crystalline Al3Ta–a-HfO2 interface, with 4.5 O/nm² at the interface | DFT-r2SCAN (remark: a learned potential made the glass) | metal work function after separation from the dielectric: 4.570 eV | unrelaxed work of adhesion: 2.672 J m⁻²
Ta2Co/α-Ga2O3(0001) Schottky contact | r2SCAN with HSE06 band edges (remark: this method failed its lab check) | n-type Schottky barrier: -0.03 eV | p-type Schottky barrier: 4.65 eV
Pm-3m VRh3(110) on P-4m2 InGaSb2(100) [zincblende (110)] | r2SCAN+rVV10 | minimum atom–atom distance between film and substrate: 2.49 Å | interfacial dipole: -0.18 eV
crystalline W3TaN4–a-Al2O3 interface | DFT-r2SCAN (remark: a learned potential made the glass; this method failed its lab check) | Φm,eff: 4.997 eV
CuMnAs(001)/Bi2OS2(001) interface | r2SCAN+rVV10 (remark: this method failed a lab check: work of separation) | ideal work of separation (W_sep): 1.42 J m⁻²
TaGe2 on α-Ga2O3(0001) | DFT-r2SCAN | interface energy: 1.90 J m⁻²
InGaP (In content 68.75%)/GaAsP (P content 6.25%) heterostructure, (001) orientation, at the in-plane lattice constant of GaAs | HSE06 with spin–orbit coupling | conduction band offset of GaAs0.9375P0.0625 with respect to In0.6875Ga0.3125P: 0.042 eV | valence band offset of In0.6875Ga0.3125P with respect to GaAs0.9375P0.0625: -0.358 eV | calculated band gap Eg of In0.6875Ga0.3125P: 1.670 eV | calculated band gap Eg of GaAs0.9375P0.0625: 1.354 eV
Pm-3m VRh3(110) on R-3m Bi2Se3(0001) | r2SCAN+rVV10 (remark: this method failed a lab check: work of separation) | ideal work of separation (W_sep): 2.20 J m⁻²